Relaxed structures from a DFT study of an adlayer of CH3O on Ir(100)

They can include metastable forms and reference structures, such as a clean host or a free molecule. Learned potentials proposed many of the starting structures, and made any amorphous part.

A slab (C5H15Ir80O5), relaxed in rev-vdW-DF2 with the first 48 atoms held:
105
Lattice="10.9144 0 0 0 10.9144 0 0 0 25" pbc="T T F"
Ir 0 0 6
Ir 2.729 0 6
Ir 5.457 0 6
Ir 8.186 0 6
Ir 0 2.729 6
Ir 2.729 2.729 6
Ir 5.457 2.729 6
Ir 8.186 2.729 6
Ir 0 5.457 6
Ir 2.729 5.457 6
Ir 5.457 5.457 6
Ir 8.186 5.457 6
Ir 0 8.186 6
Ir 2.729 8.186 6
Ir 5.457 8.186 6
Ir 8.186 8.186 6
Ir 1.364 1.364 7.929
Ir 4.093 1.364 7.929
Ir 6.822 1.364 7.929
Ir 9.55 1.364 7.929
Ir 1.364 4.093 7.929
Ir 4.093 4.093 7.929
Ir 6.822 4.093 7.929
Ir 9.55 4.093 7.929
Ir 1.364 6.822 7.929
Ir 4.093 6.822 7.929
Ir 6.822 6.822 7.929
Ir 9.55 6.822 7.929
Ir 1.364 9.55 7.929
Ir 4.093 9.55 7.929
Ir 6.822 9.55 7.929
Ir 9.55 9.55 7.929
Ir 0 0 9.859
Ir 2.729 0 9.859
Ir 5.457 0 9.859
Ir 8.186 0 9.859
Ir 0 2.729 9.859
Ir 2.729 2.729 9.859
Ir 5.457 2.729 9.859
Ir 8.186 2.729 9.859
Ir 0 5.457 9.859
Ir 2.729 5.457 9.859
Ir 5.457 5.457 9.859
Ir 8.186 5.457 9.859
Ir 0 8.186 9.859
Ir 2.729 8.186 9.859
Ir 5.457 8.186 9.859
Ir 8.186 8.186 9.859
Ir 1.364 1.335 11.848
Ir 4.062 1.365 11.82
Ir 6.822 1.377 11.782
Ir 9.581 1.365 11.82
Ir 1.364 4.092 11.837
Ir 4.083 4.095 11.845
Ir 6.822 4.092 11.821
Ir 9.56 4.095 11.845
Ir 1.364 6.849 11.844
Ir 4.083 6.807 11.841
Ir 6.822 6.809 11.793
Ir 9.56 6.807 11.84
Ir 1.364 9.55 11.821
Ir 4.109 9.55 11.788
Ir 9.534 9.55 11.788
Ir 6.822 9.553 11.784
Ir 5.485 0.002 13.609
Ir 8.158 0.002 13.609
Ir 5.477 2.702 13.626
Ir 8.166 2.702 13.626
Ir 5.481 8.2 13.608
Ir 8.162 8.2 13.608
Ir 2.772 0.034 13.683
Ir 10.871 0.034 13.683
Ir 2.811 2.71 13.707
Ir 10.832 2.71 13.707
Ir 2.8 5.474 13.717
Ir 5.414 5.473 13.715
Ir 8.229 5.473 13.715
Ir 10.843 5.474 13.716
Ir 2.771 8.153 13.682
Ir 10.872 8.152 13.682
O 1.364 2.793 15.205
O 1.364 5.38 15.217
O 0.033 9.553 15.242
O 2.695 9.554 15.242
O 6.822 5.342 15.253
H 6.821 7.298 16.009
H 4.662 9.553 15.966
H 8.981 9.555 15.966
H 1.364 0.903 16.11
H 1.365 7.287 16.09
C 3.615 9.556 16.33
C 10.028 9.556 16.33
C 1.364 1.976 16.372
C 1.364 6.218 16.369
C 6.822 6.247 16.358
H 3.434 8.655 16.94
H 10.207 8.655 16.939
H 3.441 10.461 16.934
H 10.204 10.461 16.934
H 0.461 2.216 16.956
H 2.267 2.216 16.956
H 0.461 5.987 16.957
H 2.267 5.985 16.958
H 5.918 6.052 16.958
H 7.725 6.053 16.957

A slab (C5H15Ir80O5), relaxed in rev-vdW-DF2 with the first 48 atoms held:
105
Lattice="10.9144 0 0 0 10.9144 0 0 0 25" pbc="T T F"
Ir 0 0 6
Ir 2.729 0 6
Ir 5.457 0 6
Ir 8.186 0 6
Ir 0 2.729 6
Ir 2.729 2.729 6
Ir 5.457 2.729 6
Ir 8.186 2.729 6
Ir 0 5.457 6
Ir 2.729 5.457 6
Ir 5.457 5.457 6
Ir 8.186 5.457 6
Ir 0 8.186 6
Ir 2.729 8.186 6
Ir 5.457 8.186 6
Ir 8.186 8.186 6
Ir 1.364 1.364 7.929
Ir 4.093 1.364 7.929
Ir 6.822 1.364 7.929
Ir 9.55 1.364 7.929
Ir 1.364 4.093 7.929
Ir 4.093 4.093 7.929
Ir 6.822 4.093 7.929
Ir 9.55 4.093 7.929
Ir 1.364 6.822 7.929
Ir 4.093 6.822 7.929
Ir 6.822 6.822 7.929
Ir 9.55 6.822 7.929
Ir 1.364 9.55 7.929
Ir 4.093 9.55 7.929
Ir 6.822 9.55 7.929
Ir 9.55 9.55 7.929
Ir 0 0 9.859
Ir 2.729 0 9.859
Ir 5.457 0 9.859
Ir 8.186 0 9.859
Ir 0 2.729 9.859
Ir 2.729 2.729 9.859
Ir 5.457 2.729 9.859
Ir 8.186 2.729 9.859
Ir 0 5.457 9.859
Ir 2.729 5.457 9.859
Ir 5.457 5.457 9.859
Ir 8.186 5.457 9.859
Ir 0 8.186 9.859
Ir 2.729 8.186 9.859
Ir 5.457 8.186 9.859
Ir 8.186 8.186 9.859
Ir 4.096 1.339 11.823
Ir 9.546 1.346 11.844
Ir 1.345 1.376 11.817
Ir 6.84 1.373 11.816
Ir 1.365 4.093 11.824
Ir 4.102 4.088 11.79
Ir 6.822 4.096 11.83
Ir 9.541 4.098 11.788
Ir 1.382 6.81 11.819
Ir 4.077 6.829 11.826
Ir 6.802 6.813 11.804
Ir 9.569 6.835 11.8
Ir 6.821 9.549 11.804
Ir 1.364 9.55 11.819
Ir 4.081 9.552 11.841
Ir 9.56 9.554 11.842
Ir 2.741 2.733 13.614
Ir 5.449 2.727 13.617
Ir 8.193 5.477 13.619
Ir 10.901 5.454 13.612
Ir 5.472 8.18 13.617
Ir 8.17 8.161 13.62
Ir 2.795 0.035 13.708
Ir 5.407 0.012 13.712
Ir 10.853 0.018 13.697
Ir 0.055 2.768 13.695
Ir 8.127 2.763 13.701
Ir 2.677 5.419 13.691
Ir 5.526 5.443 13.706
Ir 10.833 8.149 13.699
Ir 2.798 8.168 13.687
Ir 8.231 10.906 13.702
O 4.095 5.55 15.243
O 1.366 8.236 15.195
O 6.823 10.783 15.242
O 1.36 10.851 15.208
O 9.549 2.657 15.255
H 6.742 1.808 16.035
H 1.459 1.852 16.047
H 4.124 3.592 15.996
H 9.539 4.63 15.973
H 1.267 6.332 16.055
C 1.364 0.79 16.349
C 9.546 3.583 16.339
C 4.113 4.644 16.345
C 1.364 7.397 16.345
C 6.823 0.753 16.362
H 0.418 0.641 16.894
H 7.764 0.607 16.916
H 8.644 3.404 16.948
H 10.45 3.412 16.947
H 5.015 4.847 16.943
H 2.311 7.549 16.887
H 2.221 0.506 16.981
H 5.962 0.493 16.998
H 3.209 4.819 16.953
H 0.509 7.687 16.977

A slab (C6H18Ir80O6), relaxed in rev-vdW-DF2 with the first 48 atoms held:
110
Lattice="10.9144 0 0 0 10.9144 0 0 0 25" pbc="T T F"
Ir 0 0 6
Ir 2.729 0 6
Ir 5.457 0 6
Ir 8.186 0 6
Ir 0 2.729 6
Ir 2.729 2.729 6
Ir 5.457 2.729 6
Ir 8.186 2.729 6
Ir 0 5.457 6
Ir 2.729 5.457 6
Ir 5.457 5.457 6
Ir 8.186 5.457 6
Ir 0 8.186 6
Ir 2.729 8.186 6
Ir 5.457 8.186 6
Ir 8.186 8.186 6
Ir 1.364 1.364 7.929
Ir 4.093 1.364 7.929
Ir 6.822 1.364 7.929
Ir 9.55 1.364 7.929
Ir 1.364 4.093 7.929
Ir 4.093 4.093 7.929
Ir 6.822 4.093 7.929
Ir 9.55 4.093 7.929
Ir 1.364 6.822 7.929
Ir 4.093 6.822 7.929
Ir 6.822 6.822 7.929
Ir 9.55 6.822 7.929
Ir 1.364 9.55 7.929
Ir 4.093 9.55 7.929
Ir 6.822 9.55 7.929
Ir 9.55 9.55 7.929
Ir 0 0 9.859
Ir 2.729 0 9.859
Ir 5.457 0 9.859
Ir 8.186 0 9.859
Ir 0 2.729 9.859
Ir 2.729 2.729 9.859
Ir 5.457 2.729 9.859
Ir 8.186 2.729 9.859
Ir 0 5.457 9.859
Ir 2.729 5.457 9.859
Ir 5.457 5.457 9.859
Ir 8.186 5.457 9.859
Ir 0 8.186 9.859
Ir 2.729 8.186 9.859
Ir 5.457 8.186 9.859
Ir 8.186 8.186 9.859
Ir 1.364 1.335 11.841
Ir 4.078 1.378 11.834
Ir 6.821 1.373 11.79
Ir 9.565 1.379 11.835
Ir 1.364 4.093 11.829
Ir 6.822 4.093 11.83
Ir 4.079 6.807 11.834
Ir 6.822 6.812 11.79
Ir 9.565 6.807 11.834
Ir 1.364 6.851 11.841
Ir 1.364 9.55 11.817
Ir 4.1 9.55 11.774
Ir 6.821 9.55 11.773
Ir 9.543 9.55 11.773
Ir 4.094 4.093 11.853
Ir 9.55 4.093 11.854
Ir 5.478 8.207 13.6
Ir 8.165 8.207 13.598
Ir 5.478 10.893 13.599
Ir 8.165 10.893 13.598
Ir 2.77 0.032 13.679
Ir 10.873 0.031 13.678
Ir 2.793 2.71 13.713
Ir 5.406 2.686 13.706
Ir 8.237 2.685 13.707
Ir 10.85 2.709 13.714
Ir 2.793 5.476 13.713
Ir 5.406 5.5 13.706
Ir 8.237 5.5 13.706
Ir 10.85 5.476 13.714
Ir 2.769 8.154 13.678
Ir 10.873 8.154 13.678
O 1.365 2.8 15.223
O 6.822 2.776 15.228
O 1.365 5.386 15.223
O 6.821 5.411 15.227
O 0.035 9.55 15.244
O 2.692 9.55 15.243
H 6.828 0.829 15.996
H 6.819 7.357 15.996
H 4.657 9.549 15.967
H 8.981 9.547 15.963
H 1.359 0.885 16.078
H 1.355 7.3 16.078
C 6.822 1.884 16.338
C 6.819 6.302 16.337
C 3.61 9.551 16.331
C 10.028 9.55 16.33
C 1.365 1.951 16.366
C 1.365 6.234 16.366
H 5.915 2.077 16.934
H 7.725 2.084 16.939
H 5.915 6.104 16.936
H 7.724 6.106 16.937
H 3.43 8.649 16.941
H 10.207 8.649 16.94
H 3.433 10.455 16.937
H 10.202 10.455 16.935
H 0.465 2.181 16.961
H 2.271 2.174 16.955
H 0.466 6.001 16.962
H 2.272 6.015 16.953

A slab (C6H18Ir80O6), relaxed in rev-vdW-DF2 with the first 48 atoms held:
110
Lattice="10.9144 0 0 0 10.9144 0 0 0 25" pbc="T T F"
Ir 0 0 6
Ir 2.729 0 6
Ir 5.457 0 6
Ir 8.186 0 6
Ir 0 2.729 6
Ir 2.729 2.729 6
Ir 5.457 2.729 6
Ir 8.186 2.729 6
Ir 0 5.457 6
Ir 2.729 5.457 6
Ir 5.457 5.457 6
Ir 8.186 5.457 6
Ir 0 8.186 6
Ir 2.729 8.186 6
Ir 5.457 8.186 6
Ir 8.186 8.186 6
Ir 1.364 1.364 7.929
Ir 4.093 1.364 7.929
Ir 6.822 1.364 7.929
Ir 9.55 1.364 7.929
Ir 1.364 4.093 7.929
Ir 4.093 4.093 7.929
Ir 6.822 4.093 7.929
Ir 9.55 4.093 7.929
Ir 1.364 6.822 7.929
Ir 4.093 6.822 7.929
Ir 6.822 6.822 7.929
Ir 9.55 6.822 7.929
Ir 1.364 9.55 7.929
Ir 4.093 9.55 7.929
Ir 6.822 9.55 7.929
Ir 9.55 9.55 7.929
Ir 0 0 9.859
Ir 2.729 0 9.859
Ir 5.457 0 9.859
Ir 8.186 0 9.859
Ir 0 2.729 9.859
Ir 2.729 2.729 9.859
Ir 5.457 2.729 9.859
Ir 8.186 2.729 9.859
Ir 0 5.457 9.859
Ir 2.729 5.457 9.859
Ir 5.457 5.457 9.859
Ir 8.186 5.457 9.859
Ir 0 8.186 9.859
Ir 2.729 8.186 9.859
Ir 5.457 8.186 9.859
Ir 8.186 8.186 9.859
Ir 1.359 1.363 11.775
Ir 4.104 1.375 11.821
Ir 6.823 1.36 11.774
Ir 9.533 1.378 11.798
Ir 1.378 4.101 11.84
Ir 4.098 4.068 11.841
Ir 6.823 4.121 11.826
Ir 9.538 4.087 11.814
Ir 4.087 6.823 11.822
Ir 9.56 6.823 11.821
Ir 1.376 9.54 11.839
Ir 6.822 9.517 11.809
Ir 9.558 9.549 11.792
Ir 4.079 9.569 11.816
Ir 1.366 6.821 11.853
Ir 6.824 6.821 11.851
Ir 5.475 0.001 13.597
Ir 8.188 0.002 13.598
Ir 10.9 0.02 13.607
Ir 10.91 2.707 13.611
Ir 5.433 2.693 13.671
Ir 8.243 2.685 13.688
Ir 2.7 2.751 13.686
Ir 0.056 5.42 13.71
Ir 2.666 5.439 13.716
Ir 5.519 5.441 13.694
Ir 8.134 5.438 13.693
Ir 0.056 8.228 13.708
Ir 2.667 8.21 13.713
Ir 5.521 8.225 13.701
Ir 8.131 8.229 13.7
Ir 2.708 10.888 13.685
O 4.114 5.526 15.218
O 9.543 5.518 15.22
O 4.11 8.133 15.219
O 9.547 8.142 15.221
O 2.818 1.356 15.28
O 6.827 2.792 15.26
H 6.834 0.809 15.943
H 0.834 1.34 15.965
H 9.63 3.592 16.035
H 4.228 10.063 16.026
H 9.538 10.089 15.989
H 4.11 3.607 16.06
C 1.874 1.348 16.349
C 6.808 1.85 16.328
C 9.54 4.651 16.349
C 4.141 9.006 16.343
C 9.541 9.033 16.331
C 4.139 4.672 16.357
H 5.883 2 16.912
H 8.595 4.798 16.896
H 5.067 4.874 16.916
H 8.635 8.833 16.927
H 10.445 8.84 16.932
H 3.209 8.863 16.916
H 2.047 0.446 16.96
H 7.689 2.027 16.967
H 2.032 2.252 16.961
H 3.26 4.911 16.979
H 10.398 4.922 16.987
H 5.012 8.732 16.961

A slab (C6H18Ir80O6), relaxed in rev-vdW-DF2 with the first 48 atoms held:
110
Lattice="10.9144 0 0 0 10.9144 0 0 0 25" pbc="T T F"
Ir 0 0 6
Ir 2.729 0 6
Ir 5.457 0 6
Ir 8.186 0 6
Ir 0 2.729 6
Ir 2.729 2.729 6
Ir 5.457 2.729 6
Ir 8.186 2.729 6
Ir 0 5.457 6
Ir 2.729 5.457 6
Ir 5.457 5.457 6
Ir 8.186 5.457 6
Ir 0 8.186 6
Ir 2.729 8.186 6
Ir 5.457 8.186 6
Ir 8.186 8.186 6
Ir 1.364 1.364 7.929
Ir 4.093 1.364 7.929
Ir 6.822 1.364 7.929
Ir 9.55 1.364 7.929
Ir 1.364 4.093 7.929
Ir 4.093 4.093 7.929
Ir 6.822 4.093 7.929
Ir 9.55 4.093 7.929
Ir 1.364 6.822 7.929
Ir 4.093 6.822 7.929
Ir 6.822 6.822 7.929
Ir 9.55 6.822 7.929
Ir 1.364 9.55 7.929
Ir 4.093 9.55 7.929
Ir 6.822 9.55 7.929
Ir 9.55 9.55 7.929
Ir 0 0 9.859
Ir 2.729 0 9.859
Ir 5.457 0 9.859
Ir 8.186 0 9.859
Ir 0 2.729 9.859
Ir 2.729 2.729 9.859
Ir 5.457 2.729 9.859
Ir 8.186 2.729 9.859
Ir 0 5.457 9.859
Ir 2.729 5.457 9.859
Ir 5.457 5.457 9.859
Ir 8.186 5.457 9.859
Ir 0 8.186 9.859
Ir 2.729 8.186 9.859
Ir 5.457 8.186 9.859
Ir 8.186 8.186 9.859
Ir 1.36 1.354 11.816
Ir 4.108 1.382 11.832
Ir 6.818 1.354 11.816
Ir 9.565 1.382 11.832
Ir 1.368 4.093 11.83
Ir 6.825 4.093 11.83
Ir 1.36 6.832 11.816
Ir 4.108 6.804 11.832
Ir 6.818 6.832 11.816
Ir 9.565 6.804 11.832
Ir 1.359 9.55 11.799
Ir 4.089 9.55 11.772
Ir 6.816 9.55 11.799
Ir 9.546 9.55 11.772
Ir 4.096 4.093 11.853
Ir 9.553 4.093 11.853
Ir 2.733 8.204 13.597
Ir 8.191 8.204 13.597
Ir 2.733 10.896 13.598
Ir 8.191 10.896 13.598
Ir 5.442 0.027 13.677
Ir 10.899 0.027 13.677
Ir 2.789 2.691 13.707
Ir 5.402 2.705 13.711
Ir 8.246 2.691 13.707
Ir 10.859 2.705 13.711
Ir 2.789 5.495 13.707
Ir 5.402 5.481 13.711
Ir 8.247 5.495 13.707
Ir 10.859 5.481 13.711
Ir 5.442 8.158 13.677
Ir 10.899 8.158 13.677
O 1.38 2.787 15.225
O 6.836 2.787 15.225
O 1.38 5.4 15.225
O 6.837 5.4 15.225
O 0.104 9.549 15.267
O 5.56 9.55 15.267
H 9.031 9.55 15.943
H 3.572 9.552 15.941
H 1.485 0.854 16.029
H 6.939 0.854 16.029
H 1.485 7.333 16.029
H 6.94 7.333 16.03
C 1.404 1.911 16.348
C 6.859 1.911 16.348
C 1.404 6.276 16.348
C 6.86 6.276 16.348
C 4.61 9.55 16.331
C 10.07 9.549 16.332
H 0.472 2.059 16.919
H 5.928 2.06 16.919
H 0.473 6.128 16.92
H 5.929 6.127 16.919
H 4.77 8.645 16.942
H 10.232 8.645 16.942
H 4.774 10.451 16.945
H 10.233 10.451 16.945
H 2.275 2.179 16.967
H 7.731 2.178 16.968
H 2.276 6.009 16.967
H 7.731 6.008 16.968

A slab (C6H18Ir80O6), relaxed in rev-vdW-DF2 with the first 48 atoms held:
110
Lattice="10.9144 0 0 0 10.9144 0 0 0 25" pbc="T T F"
Ir 0 0 6
Ir 2.729 0 6
Ir 5.457 0 6
Ir 8.186 0 6
Ir 0 2.729 6
Ir 2.729 2.729 6
Ir 5.457 2.729 6
Ir 8.186 2.729 6
Ir 0 5.457 6
Ir 2.729 5.457 6
Ir 5.457 5.457 6
Ir 8.186 5.457 6
Ir 0 8.186 6
Ir 2.729 8.186 6
Ir 5.457 8.186 6
Ir 8.186 8.186 6
Ir 1.364 1.364 7.929
Ir 4.093 1.364 7.929
Ir 6.822 1.364 7.929
Ir 9.55 1.364 7.929
Ir 1.364 4.093 7.929
Ir 4.093 4.093 7.929
Ir 6.822 4.093 7.929
Ir 9.55 4.093 7.929
Ir 1.364 6.822 7.929
Ir 4.093 6.822 7.929
Ir 6.822 6.822 7.929
Ir 9.55 6.822 7.929
Ir 1.364 9.55 7.929
Ir 4.093 9.55 7.929
Ir 6.822 9.55 7.929
Ir 9.55 9.55 7.929
Ir 0 0 9.859
Ir 2.729 0 9.859
Ir 5.457 0 9.859
Ir 8.186 0 9.859
Ir 0 2.729 9.859
Ir 2.729 2.729 9.859
Ir 5.457 2.729 9.859
Ir 8.186 2.729 9.859
Ir 0 5.457 9.859
Ir 2.729 5.457 9.859
Ir 5.457 5.457 9.859
Ir 8.186 5.457 9.859
Ir 0 8.186 9.859
Ir 2.729 8.186 9.859
Ir 5.457 8.186 9.859
Ir 8.186 8.186 9.859
Ir 1.365 1.333 11.84
Ir 4.057 1.365 11.811
Ir 6.819 1.377 11.789
Ir 9.582 1.364 11.829
Ir 1.365 4.1 11.821
Ir 4.082 4.104 11.832
Ir 6.833 4.08 11.833
Ir 1.365 6.849 11.84
Ir 4.083 6.809 11.839
Ir 6.821 6.809 11.79
Ir 9.56 6.807 11.839
Ir 1.365 9.542 11.81
Ir 4.109 9.542 11.777
Ir 6.833 9.568 11.799
Ir 9.527 9.563 11.797
Ir 9.55 4.083 11.861
Ir 5.452 2.711 13.616
Ir 5.477 8.198 13.606
Ir 8.164 8.188 13.611
Ir 5.461 10.911 13.597
Ir 2.772 0.033 13.675
Ir 10.894 0.029 13.668
Ir 2.811 2.712 13.703
Ir 10.868 2.715 13.683
Ir 8.161 2.755 13.688
Ir 2.797 5.473 13.712
Ir 5.41 5.476 13.716
Ir 8.227 5.486 13.716
Ir 10.849 5.473 13.712
Ir 10.879 8.149 13.681
Ir 2.772 8.151 13.678
Ir 8.143 10.855 13.688
O 1.368 2.791 15.212
O 1.368 5.377 15.221
O 0.05 9.554 15.238
O 2.697 9.551 15.239
O 8.252 1.346 15.26
O 6.814 5.361 15.263
H 6.276 1.377 15.965
H 6.797 7.327 15.996
H 9.017 9.459 16.004
H 4.664 9.562 15.96
H 1.376 0.885 16.083
H 1.37 7.289 16.083
C 7.32 1.377 16.338
C 3.617 9.556 16.326
C 10.068 9.553 16.343
C 1.346 1.954 16.362
C 1.367 6.221 16.367
C 6.807 6.279 16.356
H 0.418 2.164 16.921
H 7.499 2.294 16.923
H 3.445 8.651 16.933
H 3.434 10.458 16.933
H 10.191 10.499 16.896
H 7.485 0.486 16.968
H 2.223 2.201 16.983
H 0.461 5.995 16.955
H 2.267 5.991 16.961
H 5.906 6.086 16.961
H 7.714 6.101 16.957
H 10.322 8.7 16.993

A slab (C8H24Ir80O8), relaxed in rev-vdW-DF2 with the first 48 atoms held:
120
Lattice="10.9144 0 0 0 10.9144 0 0 0 25" pbc="T T F"
Ir 0 0 6
Ir 2.729 0 6
Ir 5.457 0 6
Ir 8.186 0 6
Ir 0 2.729 6
Ir 2.729 2.729 6
Ir 5.457 2.729 6
Ir 8.186 2.729 6
Ir 0 5.457 6
Ir 2.729 5.457 6
Ir 5.457 5.457 6
Ir 8.186 5.457 6
Ir 0 8.186 6
Ir 2.729 8.186 6
Ir 5.457 8.186 6
Ir 8.186 8.186 6
Ir 1.364 1.364 7.929
Ir 4.093 1.364 7.929
Ir 6.822 1.364 7.929
Ir 9.55 1.364 7.929
Ir 1.364 4.093 7.929
Ir 4.093 4.093 7.929
Ir 6.822 4.093 7.929
Ir 9.55 4.093 7.929
Ir 1.364 6.822 7.929
Ir 4.093 6.822 7.929
Ir 6.822 6.822 7.929
Ir 9.55 6.822 7.929
Ir 1.364 9.55 7.929
Ir 4.093 9.55 7.929
Ir 6.822 9.55 7.929
Ir 9.55 9.55 7.929
Ir 0 0 9.859
Ir 2.729 0 9.859
Ir 5.457 0 9.859
Ir 8.186 0 9.859
Ir 0 2.729 9.859
Ir 2.729 2.729 9.859
Ir 5.457 2.729 9.859
Ir 8.186 2.729 9.859
Ir 0 5.457 9.859
Ir 2.729 5.457 9.859
Ir 5.457 5.457 9.859
Ir 8.186 5.457 9.859
Ir 0 8.186 9.859
Ir 2.729 8.186 9.859
Ir 5.457 8.186 9.859
Ir 8.186 8.186 9.859
Ir 6.808 1.325 11.818
Ir 9.515 1.348 11.812
Ir 1.403 1.378 11.818
Ir 4.109 1.399 11.812
Ir 1.329 4.077 11.812
Ir 4.132 4.106 11.818
Ir 6.837 4.128 11.812
Ir 9.537 4.054 11.818
Ir 1.351 6.783 11.818
Ir 4.058 6.806 11.812
Ir 6.86 6.835 11.818
Ir 9.566 6.856 11.813
Ir 4.08 9.511 11.818
Ir 6.787 9.534 11.812
Ir 1.38 9.585 11.813
Ir 9.589 9.563 11.818
Ir 2.7 0.009 13.671
Ir 5.491 0.005 13.67
Ir 8.177 0.028 13.672
Ir 2.723 2.696 13.67
Ir 5.429 2.738 13.671
Ir 8.219 2.734 13.67
Ir 10.905 2.757 13.671
Ir 5.452 5.424 13.67
Ir 0.033 5.462 13.67
Ir 2.719 5.485 13.672
Ir 8.158 5.467 13.672
Ir 2.761 8.191 13.67
Ir 5.448 8.214 13.672
Ir 8.181 8.153 13.671
Ir 10.886 8.195 13.671
Ir 10.909 10.881 13.67
O 0.115 1.36 15.265
O 6.827 2.613 15.265
O 2.845 4.087 15.266
O 9.555 5.341 15.266
O 5.572 6.816 15.266
O 1.369 8.071 15.265
O 8.302 9.545 15.266
O 4.098 10.798 15.265
H 9.063 1.342 16.002
H 4.12 1.849 16.006
H 0.88 4.07 16.004
H 6.845 4.578 16.004
H 3.606 6.797 16.003
H 9.578 7.307 16.007
H 6.336 9.528 16.005
H 1.387 10.037 16.004
C 4.107 0.799 16.355
C 10.111 1.354 16.354
C 6.833 3.53 16.354
C 1.928 4.08 16.355
C 9.564 6.257 16.356
C 4.654 6.81 16.354
C 1.376 8.988 16.355
C 7.385 9.537 16.356
H 10.3 0.455 16.965
H 3.202 0.625 16.963
H 5.008 0.609 16.965
H 10.286 2.26 16.959
H 2.115 3.178 16.964
H 7.733 3.341 16.965
H 5.928 3.354 16.961
H 2.105 4.984 16.964
H 4.843 5.912 16.967
H 8.659 6.084 16.963
H 10.464 6.066 16.966
H 4.828 7.718 16.959
H 7.572 8.635 16.964
H 0.47 8.812 16.962
H 2.276 8.8 16.965
H 7.562 10.441 16.964

A slab (C8H24Ir80O8), relaxed in rev-vdW-DF2 with the first 48 atoms held:
120
Lattice="10.9144 0 0 0 10.9144 0 0 0 25" pbc="T T F"
Ir 0 0 6
Ir 2.729 0 6
Ir 5.457 0 6
Ir 8.186 0 6
Ir 0 2.729 6
Ir 2.729 2.729 6
Ir 5.457 2.729 6
Ir 8.186 2.729 6
Ir 0 5.457 6
Ir 2.729 5.457 6
Ir 5.457 5.457 6
Ir 8.186 5.457 6
Ir 0 8.186 6
Ir 2.729 8.186 6
Ir 5.457 8.186 6
Ir 8.186 8.186 6
Ir 1.364 1.364 7.929
Ir 4.093 1.364 7.929
Ir 6.822 1.364 7.929
Ir 9.55 1.364 7.929
Ir 1.364 4.093 7.929
Ir 4.093 4.093 7.929
Ir 6.822 4.093 7.929
Ir 9.55 4.093 7.929
Ir 1.364 6.822 7.929
Ir 4.093 6.822 7.929
Ir 6.822 6.822 7.929
Ir 9.55 6.822 7.929
Ir 1.364 9.55 7.929
Ir 4.093 9.55 7.929
Ir 6.822 9.55 7.929
Ir 9.55 9.55 7.929
Ir 0 0 9.859
Ir 2.729 0 9.859
Ir 5.457 0 9.859
Ir 8.186 0 9.859
Ir 0 2.729 9.859
Ir 2.729 2.729 9.859
Ir 5.457 2.729 9.859
Ir 8.186 2.729 9.859
Ir 0 5.457 9.859
Ir 2.729 5.457 9.859
Ir 5.457 5.457 9.859
Ir 8.186 5.457 9.859
Ir 0 8.186 9.859
Ir 2.729 8.186 9.859
Ir 5.457 8.186 9.859
Ir 8.186 8.186 9.859
Ir 1.365 1.364 11.809
Ir 4.139 1.364 11.811
Ir 6.822 1.364 11.809
Ir 9.504 1.364 11.811
Ir 1.364 4.046 11.811
Ir 4.093 4.093 11.842
Ir 6.821 4.139 11.811
Ir 9.55 4.093 11.842
Ir 1.364 6.822 11.809
Ir 4.046 6.822 11.811
Ir 6.821 6.821 11.809
Ir 9.597 6.822 11.811
Ir 6.821 9.504 11.811
Ir 1.364 9.597 11.811
Ir 4.093 9.55 11.842
Ir 9.55 9.55 11.842
Ir 5.418 2.747 13.677
Ir 8.226 2.747 13.677
Ir 2.748 2.77 13.678
Ir 10.896 2.769 13.677
Ir 2.768 5.439 13.677
Ir 5.438 5.416 13.678
Ir 8.204 5.417 13.677
Ir 10.874 5.438 13.678
Ir 2.769 8.205 13.678
Ir 5.438 8.226 13.678
Ir 8.204 8.226 13.677
Ir 10.874 8.205 13.678
Ir 2.748 10.874 13.678
Ir 5.417 10.896 13.677
Ir 8.226 10.895 13.678
Ir 10.896 10.875 13.677
O 6.821 0.069 15.237
O 0.071 1.364 15.238
O 2.66 1.364 15.237
O 6.822 2.658 15.238
O 1.364 5.528 15.238
O 5.526 6.821 15.237
O 8.115 6.822 15.238
O 1.365 8.117 15.237
H 4.597 1.368 16.041
H 9.046 1.37 16.034
H 1.359 3.589 16.036
H 6.829 4.597 16.036
H 3.589 6.817 16.042
H 10.054 6.816 16.034
H 6.829 9.046 16.04
H 1.356 10.054 16.04
C 3.538 1.363 16.355
C 10.103 1.363 16.354
C 6.821 3.539 16.355
C 1.366 4.646 16.355
C 4.648 6.821 16.355
C 8.997 6.824 16.354
C 1.366 8.995 16.355
C 6.819 10.105 16.355
H 3.335 0.46 16.956
H 10.302 0.457 16.953
H 3.329 2.261 16.963
H 10.311 2.26 16.964
H 5.915 3.341 16.953
H 7.717 3.33 16.965
H 2.273 4.845 16.953
H 0.47 4.855 16.965
H 4.858 5.924 16.962
H 8.789 5.928 16.965
H 4.852 7.725 16.956
H 8.799 7.731 16.953
H 0.472 8.782 16.967
H 2.274 8.797 16.951
H 5.911 10.304 16.951
H 7.713 10.317 16.967
